Computed values

At the r2SCAN meta-GGA level, Fe2PtAl3 in P4/mmm (uniaxially strained by -1% along [100]) (remark: doubtful: the k-mesh, or the interpolation on it, may be too coarse) shows an average Poisson strain of 0.552 %.
At the DFT (PBEsol) level, CrAl3 in I4/mmm (uniaxially strained by -2% along [001]) (remark: not the ground state) shows an average Poisson strain of 0.492 %.
According to r2SCAN meta-GGA, Al2B6N5P3 in P3m1 (-2% uniaxial strain along [1-100]) has an average Poisson strain of 0.392 %.
According to r2SCAN meta-GGA, RhPd4Zn5 in P4/mmm (+1% uniaxial strain along [001]) has an average Poisson strain of -0.361 %.
At the HSE06 hybrid DFT level, strontium aluminum niobate (Sr2AlNbO6) in P4/mmm (uniaxially strained by -1% along [001]) shows an average Poisson strain of 0.232 %.
At the DFT (PBEsol) level, UGeSe in I4/mmm (uniaxially strained by +0.5% along [001]) shows an average Poisson strain of -0.087 %.
At the DFT (PBEsol) level, uranium diantimonide (USb2) in P4/nmm (uniaxially strained by +0.5% along [110]) shows an average Poisson strain of -0.096 %.
According to DFT (PBEsol), tetragonal potassium trifluoromanganate in I4/mcm (uniaxially strained by +1.5% along [001]) (remark: not the ground state) has an average Poisson strain of -0.525 %.
At the r2SCAN meta-GGA level, rhombohedral LaNiO3 (uniaxially strained by +2.4% along [1-100]) shows an average Poisson strain of -0.818 %.
According to HSE06 hybrid DFT, ordered CuGa0.5Al0.5S2 in I-4 (uniaxially strained by +1.5% along [110]) has an average Poisson strain of -0.422 %.
At the r2SCAN meta-GGA level, ThCr2Si2-type BaRh2As2 (uniaxially strained by +1% along [001]) shows an average Poisson strain of -0.277 %.
At the r²SCAN+D3(BJ) level, Te3As4 in R-3m (uniaxially strained by -1.5% along [0001]) shows an average Poisson strain of 0.294 %.
At the r2SCAN meta-GGA level, NbVRu4Zn2 in P4/mmm (uniaxially strained by +0.5% along [110]) shows an average Poisson strain of -0.147 %.
According to r²SCAN+D3(BJ), ordered SnS0.25Se1.5Te0.25 in P3m1 (uniaxially strained by +4.5% along [11-20]) has an average Poisson strain of -1.416 %.
At the HSE06 hybrid DFT level, GaBN2 in P-4m2 (+1% uniaxial strain along [110]) shows an average Poisson strain of -0.308 %.
At the HSE06 hybrid DFT level, ordered Mg0.8Zn0.2S in R3m (uniaxially strained by +1.5% along [11-20]) shows an average Poisson strain of -0.498 %.
According to r2SCAN meta-GGA, Pt3In2 in P63/mmc (uniaxially strained by -3% along [1-100]) has an average Poisson strain of 1.027 %.
According to HSE06 hybrid DFT, Cd6S5Te in R3 (+0.5% uniaxial strain along [1-100]) has an average Poisson strain of -0.174 %.
At the r2SCAN meta-GGA level, Ga3AlN4 in P3m1 (-0.8% uniaxial strain along [0001]) shows an average Poisson strain of 0.159 %.
According to DFT (PBEsol), Fe3Ir2Ni5 in P3m1 (uniaxially strained by -1.5% along [0001]) has an average Poisson strain of 0.367 %.
According to r2SCAN meta-GGA, RhAu8 in I4/mmm (uniaxially strained by +1.5% along [001]) has an average Poisson strain of -0.660 %.
At the HSE06 hybrid DFT level, 3R-silver gallate (uniaxially strained by +0.8% along [0001]) shows an average Poisson strain of -0.169 %.
According to r2SCAN meta-GGA, ZrTiPd2Cu2Al2 in P-4m2 (+1.5% uniaxial strain along [001]) has an average Poisson strain of -0.620 %.
According to DFT (PBEsol), Fe7Sn in I4/mmm (uniaxially strained by -1% along [001]) has an average Poisson strain of 0.402 %.